Calculated properties

formula; symmetry; system; theory; remark; result; experiment
CrGe2; P6222, No. 180; -; DFT (r2SCAN); -; V/N 15.4 Å³/atom; -
ZrAgZn; P63/mmc; (10-10) surface; DFT (r2SCAN); -; E_surf 1.79 J/m2; -
BeAl2SiN4; C2221, No. 20; -; DFT (r2SCAN); -; enthalpy of formation -1.46 eV atom⁻¹; -
La11Se12S4; P-4, No. 81; -; DFT (PBEsol); -; "density 6.19 g cm⁻³; E_hull (compound itself excluded from the hull) 7 meV atom⁻¹; D(E_F) 0.35 per eV per atom"; -
ScRhO3; R3c; ion: Cu, by: interstitial, directions: 1; HSE06 (on a learned potential's structures, which DFT didn't relax again where its forces were small, with any size correction from that potential's own relaxations, and in HSE06's lattice); -; HSE06 diffusion barrier for interstitial copper along the most favourable path 1.49 eV; -
MoO3 (molybdic oxide); Fdd2, No. 43; -; DFT (r2SCAN); -; "density 3.92 g cm⁻³; E_hull (compound itself excluded from the hull) 76 meV atom⁻¹; atomisation energy per atom 5.53 eV atom⁻¹"; "MoO3 (Pnma): density 4.696 g/cm³ (299 K); MoO3 (rhombic, Pnma): cohesive energy 5.5367 eV per atom (0 K)"
BeInAl2AsSe4; P1, No. 1; -; hybrid DFT (HSE06); -; calculated electronic band gap 2.95 eV; -
Hg2Mo3I7Br; P-1, No. 2; -; r2SCAN+rVV10; -; "Wulff shape elongation 1.04; flatness of the minimum-surface-energy crystal shape 1.32; area fraction of the dominant facet family in the Wulff shape 28 %; average surface energy γ_avg of the Wulff particle 0.17 J/m2; E_form (5 nm NP) -0.376 eV atom⁻¹"; -
Pd2Cu; P-3m1, No. 164; (0001) face; RPBE; on (0001), next to Pd; "DFT-RPBE O2 dissociation barrier starting from the gas-phase molecule 0.89 eV; RPBE transition-state energy for O2 dissociation 0.89 eV; RPBE energy of O2 fragments coadsorbed on neighboring sites -0.73 eV"; -
CaY7B16; P6/mmm; -; DFT (r2SCAN); -; "G 150 GPa; elastic modulus (E) 344 GPa"; -
SrGa2SeS3; Fddd, No. 70; (311) face; DFT (r2SCAN); -; E_surf 0.49 J/m2; -
Ti3Cu4Sn4; I-42m, No. 121; elements: metals; DFT (r2SCAN); -; ΔE for the lowest-energy site swap of two unlike atoms 1.85 eV; -
LiGeO2F; P21/m; -; r2SCAN+rVV10; -; enthalpy of formation -2.38 eV atom⁻¹; -
ZrNiGe; Pnma, No. 62; (210) face, no spin; DFT (r2SCAN); -; E_surf 1.83 J/m2; -
Ir13Al12Si16; Pm-3m; -; DFT (PBEsol); -; bulk modulus K 186 GPa; -
Cs4Ca3I10; I4/mmm, No. 139; -; G0W0 from r2SCAN (with r2SCAN's spin-orbit coupling added); -; "calculated minimum direct band gap (G0W0+SOC) 6.07 eV; calculated offset of the smallest direct gap above the band gap in G0W0 with SOC 0.15 eV"; -